C9H7N3OS (space group No. 2) was studied in LC-ωPBE, where its computed E_gap equals 8.90 eV.

Fr2AsOF5 (space group No. 107) was studied in MVS, where its electron band mass equals 0.69 m_e.